Zr3CdAl3 in P-6m2 by r2SCAN => largest atomic moment 0.36 μB, magnetisation 0.11 T, size of the spin polarisation at Fermi level 23 %, lead of parallel spins over the best other order 28 meV per magnetic atom